Compound, Space group, Functional, Result
MgZnSiO4, Imma, r2SCAN, cell volume per atom 9.5 Å³ per atom
W2Ag, P-3m1, LDA, E_form 0.51 eV/atom